Task: estimate the r2SCAN meta-GGA result for Ce3Bi2S (Immm).
Answer: heat of formation -1.50 eV atom⁻¹